DFT results

Task: estimate the HSE06 ΔSCF on r²SCAN+rVV10 geometries result for a surface Zr atom (bonded to 7 O and H; 1.7 Å below the adsorbate-free surface's top heavy atom) beside intact adsorbed trisilylamine on (-111)-oriented monoclinic ZrO$_2$ after surface hydroxylation (4.5 × 10¹⁴ OH/cm² in bridging sites) (coverage 0.75 per nm²) (remark: its lab check passed, but had no case like this; its calibration, in a metal, may not carry over; less sure for a transition metal in a compound).
Answer: core-level Zr 3d5/2 binding energy (from the vacuum level of the adsorbate-free surface, calibrated to one measured line) 186.23 eV